{"formula": "monoclinic La3LuO6", "sg": "Cm", "xc": "DFT (r2SCAN)", "remark": "doubtful: the cell and its end members may not have kept one structure", "energy of mixing from Lu2O3 and La2O3 in the P-3m1 structure [meV/atom]": 33.22}